{"formula": "hafnia", "sg": "Pca21", "case": "Al on the Hf site adjacent to Ti on the Hf site (Al_Hf–Ti_Hf)", "xc": "r2SCAN", "remark": "the host may rearrange around Al_Hf–Ti_Hf(+1)", "binding energy for Al_Hf^0 + Ti_Hf^+ → (Al_Hf-Ti_Hf)^+ (positive means attraction) [eV]": 0.29}